DFT results

According to DFT (PBEsol), Cl at the Σ5 symmetric tilt grain boundary on the (210) plane with [001] tilt axis in fcc Cu (one solute atom per 0.86 nm²) (remark: the same calculation in r2SCAN missed its lab check) has a segregation energy from a substitutional site in bulk Cu (negative if bound) (most stable site) of -1.08 eV.